- freestanding (001)-oriented Hf₀.₅Zr₀.₅O₂ thin film 6 cation layers thick, cut from the ferroelectric orthorhombic Pca2_1 phase, polar axis: c, cation order: alternating Hf/Zr planes, HCl uptake per face: 1 per 26 Å² cell, face labels: by as-cut polarization: r2SCAN+rVV10 (remark: not checked against measurements; the film left that phase as it relaxed, and what it became depends on the search; sensitive to the arrangement of H) vacuum level on the side the polarization points toward minus that on the opposite side 0.41 eV